First-principles data

1. InSbO4 [I41md]: DFT (r2SCAN) D_calc 6.78 g/cm^3, E_coh 4.40 eV per atom [measured: InSbO4 (tetragonal, P42/mnm): density = 6.89 g/cm³ (calculated from lattice parameters)]
2. RhBi3 [Pnma]: r2SCAN+D4 D_calc 11.17 g/cm^3, decomposition energy (negative if stable) 49 meV atom⁻¹, total DOS at the Fermi energy 0.53 per eV per atom [measured: density = 11.34 g/cm³ (powder, 293 K, annealed at 250 C, immersion in CCl4)]